Computed values

HfZrCl8 (P2)
functional: DFT-LDA
remark: doubtful: it includes the strain energy of another functional's geometry
energy of mixing from HfCl4 and ZrCl4 in the P2/c structure: -0.139 meV/atom